amorphous Al2O3 with 7.2 OH per nm², reaction SiH4 → SiH3* + H*, 1.11 nm² cell / HSE06-D3(BJ)//r2SCAN+rVV10 (remark: r2SCAN+rVV10 missed its lab check on barriers; one patch of a glass that a learned potential made; the slab has a lower form) / transition-state energy (relative to the separated reactants): 0.45 eV
Al3Nb (space group I4/mmm), off-center H on Al's site, the 2b Al site, D022 structure / r2SCAN meta-GGA / relaxation volume (256-site supercell): -3.1 Å³ / distance from the defect atom to the nearest Nb atom: 2.05 Å / displacement of the H defect atom from the center of its site: 1.10 Å / Bader charge of the H defect atom: -0.52 e